formula	space group	case	method	remark	result
the gas-phase dissociation MnCpF → MnCp + F	-	-	PBE0-D3(BJ)//ωB97X-D3(BJ)	not checked against measurements	bond dissociation energy D_0 5.32 eV
amorphous In-Ga oxide (In:Ga = 1:1)	-	Ga atom (bonded to 4 O at 1.84 to 1.89 Å), defect-free, quenched sample 3	r2SCAN meta-GGA	such values missed their lab check; a learned potential made the glass	⁷¹Ga QCC (C_Q) 13.5 MHz; η_Q 0.39
Ni₂Si	Pnma	P on the Si site (PSi)	r2SCAN meta-GGA	-	point-defect relaxation volume from a 192-site supercell calculation 0.3 Å³; nearest defect atom–Ni distance 2.22 angstrom; off-center displacement of the P defect atom 0.10 angstrom; QTAIM charge of the P defect atom -0.35 e
gas-phase abstraction from BBr₃ by SiCl₃ to form BBr₂ and SiBrCl₃	-	-	PBE0-D3(BJ)//ωB97X-D3(BJ)	-	enthalpy of reaction at 298 K 34.5 kJ/mol
gas-phase dissociative electron attachment e⁻ + SiCl(NHMe) → Si(NHMe)⁻ + Cl	-	-	r2SCAN-D4//ωB97X-D3(BJ)	not checked against measurements; a ground state's spin is unsure	thermochemical threshold E_th(0 K) 4.27 eV
O/NiAl(110) with 4.3 O atoms nm⁻² adsorbed on the originally clean surface	-	cell area 0.92 nm²	r2SCAN+rVV10	this method missed its lab check on level shifts	electron work function 5.14 eV; work function change relative to the unmodified surface 0.27 eV
Al2O3	R-3c	corundum-type structure	r2SCAN meta-GGA	-	Bader charge of Al (on the site beside 6 O) 2.52 e; Bader charge of O (on the site beside 4 Al) -1.68 e
β-Si₃N₄	-	Se on the N site (SeN), N site at Wyckoff 2c (3-fold axis), q = +1, without phonon–carrier scattering, orientational average	PBEsol (partly with r2SCAN force constants) + T-matrix and Boltzmann transport	the same calculation in r2SCAN missed its lab check on dopants that give free carriers; the defect's scattering is probably a little low; this method makes the pure crystal's conductivity far too high	κ_ph (T = 300 K, n_def = 1 × 10¹⁷ cm⁻³) 162 W m-1 K-1; lattice thermal conductivity at 300 K for a defect concentration of 1 × 10¹⁸ cm⁻³ 158 W m-1 K-1; lattice thermal conductivity κ_l (300 K, 1e19 defects/cm³) 133 W m-1 K-1; lattice heat conductivity for 1 × 10²⁰ defects per cubic centimetre at 300 K 71.7 W m-1 K-1; κ_ph (T = 300 K, n_def = 1 × 10²¹ cm⁻³) 25.0 W m-1 K-1
the aqueous cleavage of the Si-Cl bond of SiH3-Cl by acid hydrolysis with H3O⁺	-	3 further explicit waters, etchant at 1 mol/L, associative path	PBE0-D3(BJ)/SMD//B3LYP-D4	this method missed its lab check; probably too high, as the hydronium must stay beside the bond	Gibbs free energy of activation ΔG‡ at 25 °C for the greatest climb from the reactants or any previously reached minimum 60.3 kJ/mol; log10 of the Eyring rate constant per bond (s⁻¹) at 25 °C and 1 M etchant 2.2
4H-SiC	-	Al on the C site (AlC), polytype 4H, total charge Q = +4, local symmetry Cs	RPBE at r2SCAN's lattice	-	minimum Al-C bond distance at the defect in the 96-site cell with one k-point 2.007 angstrom
non-crystalline In–Ga–Zn oxide with [In]:[Ga]:[Zn] = 1:2:1	-	Ga atom (neighbours O at 1.80, 1.86 and 1.92 Å; nearest metal Ga at 2.78 Å; 2.54 Å from the defect) with the most spin in its sphere at an O vacancy holding one H (charge 0; as H on metal; the missing O was bonded to 1 In, 1 Ga and 1 Zn; nearest metals In at 2.0 Å, Zn at 2.1 Å, Ga at 2.5 Å, Ga at 3.2 Å and Zn at 3.5 Å)	LAK on r2SCAN geometries	a learned potential made the glass; this form is never the stable one in HSE06	s-projected atomic spin population (PAW sphere) 0.073 electrons; p component of the local spin magnetization in the PAW sphere 0.102 electrons; d-orbital spin population in the atom's PAW sphere 0.016 electrons
the gas-phase ion-pair formation e⁻ + PH2(SMe) → PH2⁺ + SMe⁻ + e⁻	-	-	ωB97M-V//ωB97X-D3(BJ)	not checked against measurements	thermochemical threshold E_th(0 K) 10.63 eV
CsCl-type IrLu	-	at the r2SCAN equilibrium geometry	HSE06 hybrid DFT	-	Sharvin conductance per unit area through the (001) plane 0.315 ×10¹⁵ S/m²; Sharvin conductance per unit area through the (110) plane 0.348 ×10¹⁵ S/m²; Sharvin conductance per unit area through the (111) plane 0.364 ×10¹⁵ S/m²
a free-standing (100) film of 6 cation layers cut from monoclinic (P21/c) HfO2	-	with 2 HCl taken up on each face per 27 Å² cell	r2SCAN+rVV10	not checked against measurements	surface relaxation of the metal-layer spacing d_1,2 compared with the bulk crystal (first layer outermost, mean of both surfaces) -0.6 %; surface relaxation of the metal-layer spacing d_2,3 compared with the bulk crystal (first layer outermost, mean of both surfaces) -0.1 %; surface relaxation of the metal-layer spacing d_3,4 compared with the bulk crystal (first layer outermost, mean of both surfaces) 0.0 %
gaseous PH(NMe2)	-	name: (dimethylamido)hydridophosphorus	ωB97M-V without VV10//ωB97X-D3(BJ)	not checked against measurements	isotropic static electronic polarizability 10.1 Å³
CH₃C(CH₂)CCH adsorbed at the Ru/Si-terminated (110) face of CsCl-type RuSi	-	-	r2SCAN+rVV10//rev-vdW-DF2	the same calculation in rev-vdW-DF2 missed its lab check	binding energy to the surface (negative if bound) -2.71 eV; formation energy referenced to gas-phase CH₄ and H₂ 5.48 eV
a stack of MoS2, WS2 and MoS2 (bottom to top) in AbA BcB AbA stacking	-	sites lettered from the bottom, anions in capitals, strained to a common lattice	rev-vdW-DF2 with spin-orbit coupling	not checked against measurements	zone-center VBM energy with the top-side vacuum level set to zero -5.457 eV; projected weight of the highest-energy valence band state on layer 1 from the bottom 17 %; projected weight of the highest-energy valence band state on layer 2 from the bottom 66 %; projected weight of the highest-energy valence band state on layer 3 from the bottom 17 %; CB edge position (0.53 of the way from the zone centre to K) vs. top vacuum level -4.448 eV; share of the CBM partial charge density in layer 1 from the bottom 37 %
clean Si(001)-2×1 with +1.5% in-plane biaxial strain	-	reaction S (adatom) + Si (top layer) → S (top layer) + Si (adatom) (incorporation of an adatom), surface supercell of 2.44 nm²	r2SCAN+rVV10	not checked against measurements	incorporation energy, with negative values meaning that incorporation is favored 0.85 eV
gallium zinc oxide (amorphous, 2 Ga per 1 Zn)	-	O atom (neighbours Ga at 1.84 Å (which has 4 O), Ga at 1.86 Å (4 O), Zn at 1.91 Å (4 O)), defect-free, melt-quenched sample 1	HSE06 ΔSCF on r2SCAN geometries	not checked against measurements; a learned potential made the glass	ΔBE(O 1s) relative to the O mean in the defect-free film 0.31 eV
gas-phase reaction of CpNi(η³-C3H5) with Si₂H₆ to give CpNiH and CH₂CHCH₂SiH₂SiH₃	-	-	transition-state theory with Eckart tunneling on PW6B95-D3(BJ)//ωB97X-D3(BJ)	not checked against measurements; part of the path wasn't followed, so the barrier may be higher; needs a change of spin, so may be far slower	log10(k_∞/cm³ molecule⁻¹ s⁻¹) at 100 °C on the singlet surface -28.0; log10(k_∞/cm³ molecule⁻¹ s⁻¹) at 200 °C on the singlet surface -25.1; log10(k_∞/cm³ molecule⁻¹ s⁻¹) at 300 °C on the singlet surface -23.2; log10(k_∞/cm³ molecule⁻¹ s⁻¹) at 400 °C on the singlet surface -21.8
methylated amorphous SiO₂ as a model for SiOCH, with 2.8 Si–CH₃ nm⁻² and 1.4 OH nm⁻²	-	reaction C5H9O2* + H2 → tBuCOOH + H* at a full inhibitor layer of pivalic acid (bound by tBuCOOH + OH* → C5H9O2* + H2O; 0.7 per nm²), 1.45 nm² slab cell, gas phase at 10 Pa	transition-state theory on r2SCAN+rVV10	this method missed its lab check on layers' densities and losses; one patch of a glass that a learned potential made; the slab may have a lower form	base-10 logarithm of the per-site net rate in s⁻¹ at 150 °C, assuming no competing reactions -18.5; base-10 logarithm of the per-site net rate in s⁻¹ at 250 °C, assuming no competing reactions -14.6; base-10 logarithm of the per-site net rate in s⁻¹ at 350 °C, assuming no competing reactions -11.9; base-10 logarithm of the per-site net rate in s⁻¹ at 450 °C, assuming no competing reactions -9.9
bulk solid Ga(NH₃)Cl₃	-	molecular crystal, space group Pbca, 8 formula units per primitive cell, hypothetical packing copied from the Al analogue	PBE0-D4//rev-vdW-DF2	the same calculation in rev-vdW-DF2 missed its lab check on differences between like compounds; a free molecule has an imaginary mode	static sublimation energy without vibrational contributions 118.9 kJ/mol; ΔH_sub(298 K) 113.9 kJ/mol; van der Waals (D4) contribution to the static-lattice sublimation energy 66.0 kJ/mol
bare Mo(110)	-	O atom (in C4O4W; bonded to C) of the adsorbed product of the step W(CO)5* → W(CO)4* + CO* (earlier: W(CO)6 dissociates at its bond to CO), coverage 0.89 per nm²	r2SCAN on r2SCAN+rVV10 geometries	the product may have lower forms; a charge-transfer final state, so the main line may lie higher	O Bader charge (core-hole state, incl. hole charge) -0.73 e; Bader electrons gained by the adsorbate upon core-hole creation (overestimates the charge transfer) 0.94
wurtzite GaN with Mg on 16.7% of the cation sites and Zr on 16.7% of the cation sites	-	(0001) film at 0% biaxial strain, one quasi-random Ga32Mg8Zr8N48 cell	DFT-LDA	not checked against measurements	static k value perpendicular to the c-axis at fixed strain 11.05; static k value along c at fixed strain 14.11